Simulation summary

[scalar-relativistic MP2] single gas-phase pair of neutral As and Y atoms, lowest electronic state found, relative to the separated-atom limit (remark: not checked against measurements; less sure, as one determinant describes the pair poorly): interatomic potential at 1.4 Å = 30.77 eV
[scalar-relativistic LDA] an isolated pair of neutral C and Cr atoms, lowest electronic state found, relative to the separate atoms (remark: not checked against measurements): interatomic potential at 0.1 Å = 10402.5 eV, interatomic potential at 0.125 Å = 7275.9 eV, interatomic potential at 0.15 Å = 5332.3 eV, interatomic potential at 0.2 Å = 3091.8 eV, interatomic potential at 0.25 Å = 1915.0 eV, interatomic potential at 0.3 Å = 1254.5 eV
[scalar-relativistic PBE0] an isolated pair of neutral O and Si atoms, lowest electronic state found, relative to the separate atoms (remark: not checked against measurements): interatomic potential at 0.8 Å = 69.28 eV, interatomic potential at 0.9 Å = 36.03 eV, interatomic potential at 1 Å = 15.72 eV, interatomic potential at 1.1 Å = 3.935 eV, interatomic potential at 1.2 Å = -2.620 eV, interatomic potential at 1.3 Å = -6.019 eV
[scalar-relativistic PBE0] single gas-phase pair of neutral Cd and Xe atoms, lowest electronic state found, relative to the separated-atom limit (remark: not checked against measurements): interatomic potential at 1.4 Å = 57.76 eV, interatomic potential at 1.5 Å = 40.09 eV, interatomic potential at 1.6 Å = 28.19 eV, interatomic potential at 1.8 Å = 14.38 eV, interatomic potential at 2 Å = 7.612 eV, interatomic potential at 2.2 Å = 4.177 eV
[scalar-relativistic PBE0] single gas-phase pair of neutral Ti and La atoms, lowest electronic state found, relative to the separated-atom limit (remark: not checked against measurements): interatomic potential at 2.2 Å = -1.607 eV
[scalar-relativistic Hartree-Fock] single gas-phase pair of neutral Be and Ne atoms, lowest electronic state found, relative to the separated-atom limit (remark: not checked against measurements): interatomic potential at 0.05 Å = 8353.0 eV, interatomic potential at 0.07 Å = 5367.0 eV, interatomic potential at 0.1 Å = 3237.3 eV, interatomic potential at 0.125 Å = 2291.2 eV, interatomic potential at 0.15 Å = 1688.4 eV, interatomic potential at 0.2 Å = 995.5 eV
[scalar-relativistic ωB97M-V] an isolated pair of neutral P and Cd atoms, lowest electronic state found, relative to the separate atoms (remark: not checked against measurements): interatomic potential at 0.6 Å = 773.5 eV, interatomic potential at 0.7 Å = 475.7 eV, interatomic potential at 0.8 Å = 290.4 eV, interatomic potential at 0.9 Å = 176.7 eV, interatomic potential at 1 Å = 110.0 eV, interatomic potential at 1.1 Å = 70.26 eV
[scalar-relativistic r²SCAN] single gas-phase pair of neutral Ru and Ag atoms, lowest electronic state found, relative to the separated-atom limit (remark: not checked against measurements): interatomic potential at 0.8 Å = 566.3 eV, interatomic potential at 0.9 Å = 337.1 eV, interatomic potential at 1 Å = 207.9 eV, interatomic potential at 1.1 Å = 132.0 eV, interatomic potential at 1.2 Å = 85.23 eV, interatomic potential at 1.3 Å = 55.04 eV
[scalar-relativistic PBE0] an isolated pair of neutral Ar and Ag atoms, lowest electronic state found, relative to the separate atoms (remark: not checked against measurements): interatomic potential at 0.25 Å = 8913.4 eV, interatomic potential at 0.3 Å = 5947.7 eV, interatomic potential at 0.35 Å = 4074.3 eV, interatomic potential at 0.4 Å = 2843.9 eV, interatomic potential at 0.45 Å = 2051.7 eV, interatomic potential at 0.5 Å = 1519.2 eV
[scalar-relativistic PBE0] single gas-phase pair of neutral I and Cs atoms, lowest electronic state found, relative to the separated-atom limit (remark: not checked against measurements): interatomic potential at 0.35 Å = 10336.4 eV, interatomic potential at 0.4 Å = 7212.3 eV, interatomic potential at 0.45 Å = 5171.3 eV, interatomic potential at 0.5 Å = 3799.9 eV, interatomic potential at 0.6 Å = 2102.5 eV, interatomic potential at 0.7 Å = 1272.0 eV
[scalar-relativistic LDA] single gas-phase pair of neutral Ag and Pb atoms, lowest electronic state found, relative to the separated-atom limit (remark: not checked against measurements; lacks spin-orbit coupling, which matters here): interatomic potential at 1.2 Å = 136.4 eV, interatomic potential at 1.3 Å = 88.07 eV, interatomic potential at 1.4 Å = 56.36 eV, interatomic potential at 1.5 Å = 35.83 eV, interatomic potential at 1.6 Å = 22.27 eV, interatomic potential at 1.8 Å = 7.488 eV
[scalar-relativistic r²SCAN] single gas-phase pair of neutral Ag and Te atoms, lowest electronic state found, relative to the separated-atom limit (remark: not checked against measurements): interatomic potential at 1.4 Å = 45.86 eV, interatomic potential at 1.5 Å = 28.95 eV, interatomic potential at 1.6 Å = 17.97 eV, interatomic potential at 1.8 Å = 6.027 eV, interatomic potential at 2 Å = 0.864 eV, interatomic potential at 2.2 Å = -1.272 eV